{"formula": "Fe(110) (Im3̄m) with a ZrRu(110) (Pm3̄m) overlayer", "xc": "r²SCAN+rVV10", "work of interfacial separation [J m⁻²]": 4.36, "shortest nearest-neighbor distance across the interface [Å]": 2.56, "work function difference (ZrRu minus Fe) [eV]": -0.76}
{"formula": "YAlO₃(001) (Pnma) with a ZnTe(110) (F4̄3m) overlayer", "xc": "r²SCAN+rVV10", "work of interfacial separation [J m⁻²]": 0.69, "shortest nearest-neighbor distance across the interface [Å]": 1.96, "interface dipole Δ [eV]": 0.46}